At the DFT (PBEsol) level, a single Co adatom on Ta(110) with 0.25 ML Cr substituted into the top layer (remark: functionals disagree on its spin; the added element's arrangement is assumed) shows a shortest adatom–Cr bond length at the global-minimum site of 2.16 Å, an adatom z coordinate at its ground-state site, with the clean surface's topmost atom at z = 0 of 1.44 Å, a Bader charge at the lowest-energy site of -0.63 e and an adatom spin moment magnitude (Hirshfeld) at the preferred adsorption site of 0.03 μ_B.
At the HSE06 ΔSCF on r2SCAN geometries level, the O atom (of those within 4 Å) whose 1s level changes most at an O vacancy (charge +2) in non-crystalline In–Ga–Zn oxide with [In]:[Ga]:[Zn] = 1:1:2 (remark: not checked against measurements; a learned potential made the glass; without the cell's charged background, about 0.2 eV higher per unit of positive charge; some sites aren't minima in HSE06; most sites include a lasting rearrangement of the glass) shows a mean O 1s binding energy of the 3 sites bound to 1 In, 1 Ga and 1 Zn minus that of all O atoms in the defect-free film of 0.58 eV.
According to rev-vdW-DF2//r2SCAN+rVV10, the etch step (*Ge)GeCl3 + F(g) → *Ge• + GeCl3F(g) (F• breaking the last Ge-Ge back bond; once the site has reacted with 2 Cl2) on Ge(100)-(2×1), with one Cl on each dimer atom (1.28 nm² cell) (remark: not checked against measurements; includes the strain of a crowded layer) has a binding energy of the reactant on the surface before reaction (negative if bound) of -0.92 eV, a net reaction energy including product desorption, relative to the separated reactants of -4.63 eV, a reaction energy before product desorption, relative to the separated reactants of -4.94 eV and an E_des of the gaseous product of 0.30 eV.
According to PBEsol ΔSCF on HSE06 geometries, an O atom (bonded to 2 Al at 1.82 to 1.91 Å, 1 In at 2.16 Å and 1 Zn at 2.18 Å; 2.5 Å from the defect's centre; 0.6 Å into the amorphous Al2O3 from the interface) at an O vacancy (charge +2; 0.4 Å into the amorphous Al2O3 from the interface) in a stack of bilayer of a-Al₂O₃ on top of a-In₃GaZn₂O₈ (remark: atoms' shifts narrowly missed their lab check; one small model of the interface; includes a wider rearrangement of the stack) has a defect-induced shift in the O 1s binding energy of the same atom of 0.42 eV, an initial-state O 1s binding energy shift relative to the same atom in the defect-free structure of 0.52 eV and a final-state (screening) contribution to the O 1s binding energy shift relative to the same atom in the defect-free structure of -0.10 eV.
At the ωB97M-V/SMD//B3LYP-D4 level, Ge–Si bond cleavage in GeH(SiH₃)₂-SiH₃ (a cluster model of SiGe) by aqueous F⁻ in the presence of NH₄⁺ (adduct-free direct pathway, 1 M etchant as a preformed complex, 3 added explicit waters) (remark: this method missed its lab check) shows a ΔG(separated reactants → reactant complex) at 25 °C of 27.6 kJ/mol, a Gibbs energy of the first transition state relative to the separated reactants (Ge-F forms, Ge-O forms and Ge-Si breaks, 25 °C) of 174.7 kJ/mol, a ΔG(separated reactants → intermediate) at 25 °C, with the bond cleaved and a new substituent on the central atom of 172.2 kJ/mol, a Gibbs energy ΔG of transition state 2 (transfer of hydrogen) relative to the infinitely separated reactants at 25 °C of 172.3 kJ/mol and a relative free energy of the product complex (PC) at 25 °C, with the sum of the isolated reactants set to zero of 51.5 kJ/mol.
At the rev-vdW-DF2 level, an ordered monolayer of the phosphonic acid C8H19O3P (R-PO(OH)2 → RPO3H* + ½ H2, R = octyl) on bare (100)-oriented TiC surface (3.06 molecules/nm², 2 per cell) (remark: this kind of calculation missed its lab check; such changes were mostly too negative) shows a ΔΦ of -0.22 eV.
According to r2SCAN molecular dynamics, the C recoil in SiC in #186 (4H polytype, PKA on one of the inequivalent sites with 4 Si nearest neighbors, 192-atom supercell at 0 K, recoil away from a bonded neighbor about 3° off that bond axis, 68° from the closest bond direction, 112° from the c axis, impact parameter 1.6 Å with the Si atom 3.2 Å ahead, single trajectory at a PKA energy of 22.6 eV) has a ΔE_pot at 24.41 fs (relative to the pristine crystal) of 16.12 eV, a ΔE_pot at 36 fs (relative to the pristine crystal) of 18.19 eV, a ΔE_pot at 54.6 fs (relative to the pristine crystal) of 18.48 eV, a ΔE_pot at 80.75 fs (relative to the pristine crystal) of 18.11 eV, a ΔE_pot at 122.53 fs (relative to the pristine crystal) of 17.04 eV and a ΔE_pot at 180.21 fs (relative to the pristine crystal) of 16.71 eV.
At the r2SCAN meta-GGA level, F_O in amorphous In-Ga-Zn-O (In:Ga:Zn = 1:4:1) (at an O site with original bond lengths of 1.83 and 1.87 Å (Ga–O) and 2.25 Å (In–O)) (remark: a learned potential made the glass; not checked against measurements; one site in one model) shows a Fermi level, counted upwards from the conduction band minimum, at which the ion takes two electrons and parts into a neutral O vacancy and a distant ion (charge +1) of 0.38 eV.
At the RPBE on r2SCAN geometries level, vacancy-assisted Zn migration in Ti₃SiC₂ in #194 (on the Si sublattice, in a pair with one Si vacancy) (remark: not checked against measurements; activation energies built on it missed their lab check) shows an activation energy for migration within the (001) plane of 0.78 eV and a peak energy of the highest impurity–vacancy exchange step, measured from the most strongly bound impurity–vacancy pair of 0.78 eV.
According to DD-PBE0 on HSE06 geometries, a Ta interstitial in GaAs (charge +2, spin 3/2, about Td symmetry, nucleus: As with 4 Ga at 2.37 to 2.47 Å, 5.05 Å from the atom with the most spin, mean of 4 alike) has a CQ(⁷⁵As) of 59.1 MHz and an integrated spin magnetization in the atom's Voronoi volume of 0.005 electrons.
At the transition-state theory with Eckart tunneling on r2SCAN-D4//ωB97X-D3(BJ) (ωB97X-V for some structures) level, the gas-phase abstraction by NH₂ from the nickel complex Ni(tmeda)Cl₂, yielding Ni(CH₃N(CH₂)CH₂CH₂N(CH₃)CH₃)Cl₂ and NH₃ (tmeda: tetramethylethylenediamine) (remark: not checked against measurements; spin-contaminated) shows a log10 of the high-pressure-limit rate constant (cm³ molecule⁻¹ s⁻¹) at 100 °C of -14.1, a log10 of the high-pressure-limit rate constant (cm³ molecule⁻¹ s⁻¹) at 200 °C of -14.2, a log10 of the high-pressure-limit rate constant (cm³ molecule⁻¹ s⁻¹) at 300 °C of -14.2 and a log10 of the high-pressure-limit rate constant (cm³ molecule⁻¹ s⁻¹) at 400 °C of -14.2.
According to rev-vdW-DF2, the band of the bend of SiH bonded to three Si (4 modes per cell) beside the reacting site before the step Ge2H6(g) → GeH3* + GeH3* (at two bonded surface atoms (bare Si and bare Ge)) on otherwise hydrogen-terminated Si(110) surface (slab model with a cell area of 1.3 nm²) has an intensity-weighted centroid of the harmonic frequencies of 603 cm-1.
At the RPBE level, a single Cl adatom on clean TaC(100) (remark: not checked against measurements) shows an adsorption energy referenced to the isolated gas-phase atom (negative if bound) of -3.512 eV.
According to r2SCAN + T-matrix and Boltzmann transport, Cr on Al's site in zinc-blende AlP in F-43m (charge +1, 2 unpaired electrons, no free-carrier scattering, 1e20 defects/cm³, 300 K, relaxation-time approximation) (remark: this method missed its lab check on dopants that give free carriers; the defect's scattering is probably a little low; leaves out scattering by the defect's spin or reorientation) has a cut-off frequency below which phonon modes account for 50% of the lattice heat conduction of 2.5 THz and a phonon MFP at 50% thermal conductivity accumulation of 300 nm.
At the harmonic transition-state theory on RPBE//rev-vdW-DF2 level, the dissociation of adsorbed CH₃CH₂I into adsorbed CH₃CHI and H on O-precovered Mo(110) (10.7 O atoms per nm²) (periodic surface cell of 1.12 square nanometres) (remark: the layer has a lower arrangement that the search missed; the layer rearranges into a higher form than its reference, and a lower one may exist; any barrier to entering the layer is left out; further bonds break past the saddle) shows a log10 of the reactive uptake coefficient at 300 °C, excluding site blocking by the layer of -14.8.
According to DD-PBE0 on HSE06 geometries, Cr on Hf's site in HfZrO4 in Pc (polar orthorhombic phase, Hf and Zr in alternate (001) planes, charge -2, spin 2, about C1 symmetry, nucleus: Zr with 7 O at 2.05 to 2.24 Å, 3.39 Å from the atom with the most spin) (remark: hardly checked against measurements for such a metal; the isotropic part lacks core polarization) has a ⁹¹Zr dipolar hyperfine term T (A∥ = a_iso + 2T) of -0.18 MHz.
According to HISS + one-dimensional multiphonon theory with HSE06 coupling, a Ni-on-Ti substitution in anatase (TiO₂) (overall spin moment 1 μB when the defect charge is +1, 0 μB when it is 0) (remark: the same atoms are lower as another defect; a lower electronic state was found; the host also self-traps holes; such values missed their lab check badly, and real capture can be far faster) has a hole-capture cross section of the 0 charge state at 300 K, direct multiphonon process of 9.2e-15 cm².
At the HISS level, near-interface Zr_Al in an a-ZrO₂/a-Al₂O₃ stack (site in the amorphous Al₂O₃ film, 5.0 Å off interface 1, CN = 5 (O)) (remark: one site in one model; shallow levels aren't counted) shows a charge state stable throughout the band gap of amorphous ZrO₂ of 1 e.
According to r2SCAN+rVV10, a surface O atom (bonded to H and 2 Hf; donating an H bond to F; 0.2 Å below the adsorbate-free surface's top heavy atom) beside reacted F2 (split into 2 × F (on Hf)) on hydroxylated m-HfO₂(001) slab with 7.6 bridge-bonded OH per nm² of surface (at a coverage of 0.95/nm²) (remark: other products may be lower) has an O–H bond length of 0.99 Å, a shortest O–Hf bond length of 2.08 Å, a longest O–Hf bond length of 2.15 Å and a H···F hydrogen-bond length (as donor) of 1.67 Å.
According to G0W0@ωB97X-D3(BJ)//ωB97X-D3(BJ), gaseous WOCl4(py) (name: tetrachlorooxo(pyridine)tungsten) (remark: not checked against measurements) has an electron binding energy of occupied level 25, numbered downward from the highest with degenerate levels taken together of 24.7 eV, an electron binding energy of occupied level 26, numbered downward from the highest with degenerate levels taken together of 24.8 eV, an electron binding energy of occupied level 27, numbered downward from the highest with degenerate levels taken together of 25.2 eV, an electron binding energy of occupied level 28, numbered downward from the highest with degenerate levels taken together of 26.1 eV, an electron binding energy of occupied level 29, numbered downward from the highest with degenerate levels taken together of 29.0 eV and an electron binding energy of occupied level 30, numbered downward from the highest with degenerate levels taken together of 30.1 eV.
According to r2SCAN + harmonic transition-state theory, interstitial Ar diffusion in Ti₅Si₃ in #193 (parallel to [001], where diffusion is fastest) (remark: not checked against measurements; one saddle of the network is mostly a move of host atoms, with an assumed prefactor) has a log₁₀[D(100 °C)/(m² s⁻¹)] of -36.8, a log₁₀[D(400 °C)/(m² s⁻¹)] of -23.4, a log₁₀[D(800 °C)/(m² s⁻¹)] of -17.2, an Arrhenius activation energy Ea of diffusion at 400 °C of 2.22 eV and a log₁₀ of the diffusivity prefactor in m²/s at 400 °C of -6.8.
At the HSE06 on r2SCAN geometries level, an O atom (bonded to 2 In and 2 Zn at 1.98 to 2.35 Å) in non-crystalline In–Ga–Zn oxide with [In]:[Ga]:[Zn] = 3:2:1 (no defects, quench #3) (remark: such values missed their lab check; a learned potential made the glass) shows an electric quadrupole coupling constant C_Q of the O-17 nucleus of -2.77 MHz.
At the r2SCAN meta-GGA level, an O atom (bonded to 2 In and 2 Zn at 2.00 to 2.23 Å) in amorphous In-Zn oxide (In:Zn = 1:1) (defect-free, quenched sample 6) (remark: such values missed their lab check; a learned potential made the glass) shows an electric quadrupole coupling constant C_Q of the O-17 nucleus of -1.50 MHz and an EFG asymmetry parameter η of 0.83.
At the HSE06 hybrid DFT level, a K-on-Ge substitution in ordered GeSe₀.₂₅S₀.₇₅ in #2 (ordered alloy, Wyckoff position 2i, coordinated by 3 S at an average distance of 2.44 Å) (remark: not checked against measurements) shows a highest stable charge state of 0.00 e and a lower end of the stable charge-state range of -1 e.
According to LAK on r2SCAN geometries, an O atom (bonded to 1 In, 1 Ga and 2 Zn; 3.49 Å from the defect) at interstitial H (charge +1; as a hydroxyl; nearest metals Zn at 2.2 Å, Zn at 2.4 Å, Ga at 2.4 Å, In at 2.7 Å and Zn at 2.8 Å) in non-crystalline In–Ga–Zn oxide with [In]:[Ga]:[Zn] = 1:3:6 (remark: such values missed their lab check; a learned potential made the glass) has an electric quadrupole coupling constant C_Q of the O-17 nucleus of 2.59 MHz.
At the binary-encounter-Bethe (BEB) theory on G0W0 levels//ωB97X-D3(BJ) level, gaseous ZnMe(NC4H8) (name: methyl(pyrrolidino)zinc) (remark: not checked against measurements) shows a total ionization cross section at an incident electron energy of 50 eV of 18.4 Å², a total ionization cross section at an incident electron energy of 70 eV of 19.6 Å², a total ionization cross section at an incident electron energy of 100 eV of 19.3 Å², a total ionization cross section at an incident electron energy of 200 eV of 15.9 Å², a total ionization cross section at an incident electron energy of 500 eV of 9.76 Å² and a total ionization cross section at an incident electron energy of 1000 eV of 6.07 Å².
At the HSE06 on r2SCAN geometries level, an O atom (bonded to 4 In; 3.23 Å from the defect) at an O vacancy holding one H (charge -1; as H on metal; the missing O was bonded to 3 In and 1 Ga; nearest metals Ga at 1.6 Å, In at 1.8 Å, In at 2.3 Å, In at 2.7 Å and In at 3.4 Å) in amorphous In-Ga-Zn oxide (In:Ga:Zn = 3:1:1) (remark: such values missed their lab check; a learned potential made the glass; metals trap two of the electrons, and in HSE06 such forms are almost never as stable as charge +1) shows an electric quadrupole coupling constant C_Q of the O-17 nucleus of 3.92 MHz.
At the rev-vdW-DF2 level, NiO(iPr-dad) adsorbed on Ni(111) (iPr-dad: 1,4-diisopropyl-1,4-diazabutadiene) shows a maximum C-N bond length within the adsorbate of 1.50 Å and a Ni–O bond distance in the adsorbate of 1.91 Å.
At the RPBE//rev-vdW-DF2 level, the dissociation of adsorbed Al(CH₃)₃ into adsorbed Al(CH₃)₂ and CH₃ on Al-terminated Al₃Ti(110) with 15.0 preadsorbed F atoms per nm² (periodic surface cell of 1.4 square nanometres) (remark: the surface itself rearranges; the layer rearranges into a lower form than its reference; the layer has a lower arrangement that the search missed; the saddle has no imaginary mode on a rigid slab; may include a further rebuilding of the surface; the saddle is mainly another motion than the bond's breaking) shows an Ea,rev (from separately adsorbed products) of 2.40 eV.
According to r2SCAN meta-GGA, diffusion of O along the Rh(111)–β-Si₃N₄(0001) coincidence boundary (25:3 supercell match, relative rotation 30°, with the strain (2% and 2%) applied to Si₃N₄) (remark: this method missed its lab check; an idealized interface; metastable, as the host can rebuild around the defect) has an Ea along [1̄01], with any defect formation energy included of 2.12 eV, an Ea along [12̄1], with any defect formation energy included of 2.12 eV, an activation energy in the easiest direction minus the bulk value of 0.59 eV and a difference between grain-boundary and bulk activation energies plus segregation energy (lowest-barrier direction) of -2.17 eV.
According to r2SCAN with a full core hole, the O atom (of those within 4 Å) whose 1s level changes most at an O vacancy (charge 0) in melt-quenched amorphous InGaZnO₄ (quench rate 270 K/ps) (remark: such values missed their lab check; a learned potential made the glass; some sites may ionize in a larger cell; some sites aren't minima in HSE06; some sites include a lasting rearrangement of the glass) has an O K-edge XAS onset shift vs. the same atom without the defect (mean of 32 sites) of -0.32 eV, a shift in the O K-edge onset energy relative to the same atom in the defect-free structure, lowest value among 32 sites of -0.98 eV, a ΔE_onset (O K-edge XAS, same atom with defect minus without, max over 32 sites) of 0.20 eV, a standard deviation (1σ) of the O K-edge absorption onset shift over 32 sites of 0.31 eV, a shift in the O K-edge absorption threshold from that of the same atom with no defect, average of the 3 sites with bonds to 2 gallium and 1 zinc atoms of -0.16 eV and an O K-edge XAS onset shift versus the same atom in the defect-free cell, averaged over 3 sites with 2 In, 1 Ga and 1 Zn neighbours of -0.51 eV.
At the HSE06 on r2SCAN geometries level, an O atom (bonded to 2 In and 1 Ga; 3.26 Å from the defect) at an O vacancy (charge 0; the missing O was bonded to 2 In and 2 Ga; nearest metals Ga at 1.6 Å, Ga at 1.7 Å, In at 2.6 Å, In at 2.8 Å and Ga at 3.4 Å) in amorphous In-Ga oxide (In:Ga = 2:1) (remark: such values missed their lab check; a learned potential made the glass; includes a lasting rearrangement of the glass) shows an electric quadrupole coupling constant C_Q of the O-17 nucleus of 6.20 MHz.